Hf impurity at the bcc Mo Σ7 (321)[1̄11] symmetric tilt GB (most stable site, one solute atom per 0.93 nm²) was studied in r²SCAN, where its solute-to-nearest-Mo distance for the Hf solute equals 2.79 Å, its Bader charge of the Hf solute equals 1.28 e and its Voronoi cell volume of the Hf solute equals 19.4 Å3.